crystal; space group; theory; calculated VBM–CBM gap [eV]
Al3 As2 P1; I-4m2; GW (G₀W₀@PBE); 2.09